First-principles data

Ga8P7As (space group P3m1), neutral Ga vacancy (site 2 of 8), 48-atom cell
functional: WC
calculated occupied-unoccupied gap: 0.000 eV

LaPtBN (space group P4/nmm), (100)-oriented surface, 7.6 Å film
functional: PBEsol
work function Φ: 3.16 eV

TiNbMo6 (space group Amm2), H_i^0, 32-atom cell, from the pure elements
functional: r2SCAN
E_form: 0.05 eV

V5Al2 (space group C2/m), (100)-oriented surface, 13.7 Å film
functional: OFR2
remark: doubtful: it includes the strain energy of another functional's geometry
γ_surf: 2.57 J/m²

CsLaTe2 (space group R-3m), (11-20)-oriented surface, 14.1 Å film
functional: HSE06
IP: 4.61 eV

SrAu3Ag2 (space group P6/mmm), Cu_Au, 1 in 18
functional: r²SCAN+D4+SOC
density of states N(E) averaged over approximately EF ± 0.4 eV: 0.367 states/eV per atom

Sr2Ga3 (space group Cmcm)
functional: r2SCAN
cell length a: 4.798 Å
lattice parameter b: 26.89 Å
c lattice constant: 4.321 Å
ρ: 4.580 g/cc
nearest-neighbor distance averaged over all atoms: 2.858 Å
mean nearest-neighbour (NN) distance of gallium for a coordination number of 2: 2.516 Å

Li4SeO5 (space group C2/c), Nb substituting for Se, 1 in 4
functional: SCAN
total spin magnetic moment of the cell: 1 Bohr magnetons
maximum local spin moment: 0.124 Bohr magnetons